{"compound": "Mg2Ti3O8", "space_group": "C2/m", "method": "r2SCAN + spin-orbit coupling", "valence spin splitting [meV]": 0.00, "valence spin splitting coefficient α [eV Å]": 0.00, "conduction spin splitting [meV]": 0.00, "conduction spin splitting coefficient α [eV Å]": 0.00}
{"compound": "monoclinic digallium trisulfide", "space_group": "Cc", "method": "r2SCAN + spin-orbit coupling", "valence spin splitting [meV]": 2, "conduction spin splitting [meV]": 0.00}
{"compound": "Cs2Ag2CaCl6", "space_group": "C2/m", "method": "r2SCAN + spin-orbit coupling", "valence spin splitting [meV]": 0.00, "valence spin splitting coefficient α [eV Å]": 0.00, "conduction spin splitting [meV]": 0.00, "conduction spin splitting coefficient α [eV Å]": 0.00}
{"compound": "RbTaB2O6", "space_group": "Pmn21", "method": "r2SCAN + spin-orbit coupling", "valence spin splitting [meV]": 0.00, "valence spin splitting coefficient α [eV Å]": 0.07, "conduction spin splitting [meV]": 40, "conduction spin splitting coefficient α [eV Å]": 0.29}
{"compound": "Li2Al2Si4O11(OH)2·H2O", "space_group": "P1", "method": "r2SCAN + spin-orbit coupling", "valence spin splitting [meV]": 0.00, "conduction spin splitting [meV]": 0.00}
{"compound": "Sb2TeSe2", "space_group": "R-3m", "method": "r2SCAN + spin-orbit coupling", "valence spin splitting [meV]": 0.00, "valence spin splitting coefficient α [eV Å]": 0.00, "conduction spin splitting [meV]": 0.00, "conduction spin splitting coefficient α [eV Å]": 0.00}
{"compound": "Ag2As3", "space_group": "C2/m", "method": "r2SCAN + spin-orbit coupling", "valence spin splitting [meV]": 0.00, "valence spin splitting coefficient α [eV Å]": 0.00, "conduction spin splitting [meV]": 0.00, "conduction spin splitting coefficient α [eV Å]": 0.00}
{"compound": "MgCd2As2", "space_group": "P-3m1", "method": "r2SCAN + spin-orbit coupling", "valence spin splitting [meV]": 0.00, "valence spin splitting coefficient α [eV Å]": 0.00, "conduction spin splitting [meV]": 0.00, "conduction spin splitting coefficient α [eV Å]": 0.00}
{"compound": "Mg2NbNi3Sb3", "space_group": "Cc", "method": "r2SCAN + spin-orbit coupling", "valence spin splitting [meV]": 0.00, "valence spin splitting coefficient α [eV Å]": 0.15, "conduction spin splitting [meV]": 0.00, "conduction spin splitting coefficient α [eV Å]": 0.07}
{"compound": "CeTa4O12", "space_group": "I4/mmm", "method": "r2SCAN + spin-orbit coupling", "valence spin splitting [meV]": 0.00, "valence spin splitting coefficient α [eV Å]": 0.00, "conduction spin splitting [meV]": 0.00, "conduction spin splitting coefficient α [eV Å]": 0.00}
{"compound": "C6H4HgN4S2", "space_group": "C2/c", "method": "r2SCAN + spin-orbit coupling", "valence spin splitting [meV]": 0.00, "valence spin splitting coefficient α [eV Å]": 0.00, "conduction spin splitting [meV]": 0.00, "conduction spin splitting coefficient α [eV Å]": 0.00}
{"compound": "Bi2Ge3Te6", "space_group": "R-3m", "method": "r2SCAN + spin-orbit coupling", "valence spin splitting [meV]": 0.00, "valence spin splitting coefficient α [eV Å]": 0.00, "conduction spin splitting [meV]": 0.00, "conduction spin splitting coefficient α [eV Å]": 0.00}
{"compound": "Li5NpO6", "space_group": "C2/m", "method": "r2SCAN + spin-orbit coupling", "valence spin splitting [meV]": 0.00, "valence spin splitting coefficient α [eV Å]": 0.00, "conduction spin splitting [meV]": 0.00, "conduction spin splitting coefficient α [eV Å]": 0.00}
{"compound": "Pt3P2S8", "space_group": "P-3m1", "method": "r2SCAN + spin-orbit coupling", "valence spin splitting [meV]": 0.00, "valence spin splitting coefficient α [eV Å]": 0.00, "conduction spin splitting [meV]": 0.00, "conduction spin splitting coefficient α [eV Å]": 0.00}
{"compound": "Cs2TlCa2Cl7", "space_group": "I4/mmm", "method": "r2SCAN + spin-orbit coupling", "valence spin splitting [meV]": 0.00, "valence spin splitting coefficient α [eV Å]": 0.00, "conduction spin splitting [meV]": 0.00, "conduction spin splitting coefficient α [eV Å]": 0.00}
{"compound": "BaCd2Sb2", "space_group": "P-3m1", "method": "r2SCAN + spin-orbit coupling", "valence spin splitting [meV]": 0.00, "valence spin splitting coefficient α [eV Å]": 0.00, "conduction spin splitting [meV]": 0.00, "conduction spin splitting coefficient α [eV Å]": 0.00}
{"compound": "Ag2MgGaF7", "space_group": "Imma", "method": "r2SCAN + spin-orbit coupling", "valence spin splitting [meV]": 0.00, "valence spin splitting coefficient α [eV Å]": 0.00, "conduction spin splitting [meV]": 0.00, "conduction spin splitting coefficient α [eV Å]": 0.00}
{"compound": "Na2Ca3Si3O10", "space_group": "C2/c", "method": "r2SCAN + spin-orbit coupling", "valence spin splitting [meV]": 0.00, "valence spin splitting coefficient α [eV Å]": 0.00, "conduction spin splitting [meV]": 0.00, "conduction spin splitting coefficient α [eV Å]": 0.00}
{"compound": "K7SrY2B15O30", "space_group": "R32", "method": "r2SCAN + spin-orbit coupling", "valence spin splitting [meV]": 0.00, "conduction spin splitting [meV]": 0.00}
{"compound": "BaAg2SiTe2S2", "space_group": "C2", "method": "r2SCAN + spin-orbit coupling", "valence spin splitting [meV]": 0.00, "valence spin splitting coefficient α [eV Å]": 0.18, "conduction spin splitting [meV]": 0.00, "conduction spin splitting coefficient α [eV Å]": 0.13}
{"compound": "K2NiTe2", "space_group": "Immm", "method": "r2SCAN + spin-orbit coupling", "valence spin splitting [meV]": 0.00, "valence spin splitting coefficient α [eV Å]": 0.00, "conduction spin splitting [meV]": 0.00, "conduction spin splitting coefficient α [eV Å]": 0.00}
{"compound": "C8H13ClN4O3", "space_group": "C2", "method": "r2SCAN + spin-orbit coupling", "valence spin splitting [meV]": 0.00, "conduction spin splitting [meV]": 0.00}
{"compound": "RbSb", "space_group": "P21/c", "method": "r2SCAN + spin-orbit coupling", "valence spin splitting [meV]": 0.00, "valence spin splitting coefficient α [eV Å]": 0.00, "conduction spin splitting [meV]": 0.00, "conduction spin splitting coefficient α [eV Å]": 0.00}
{"compound": "CsTaMoO6", "space_group": "Imma", "method": "r2SCAN + spin-orbit coupling", "valence spin splitting [meV]": 0.00, "valence spin splitting coefficient α [eV Å]": 0.00, "conduction spin splitting [meV]": 0.00, "conduction spin splitting coefficient α [eV Å]": 0.00}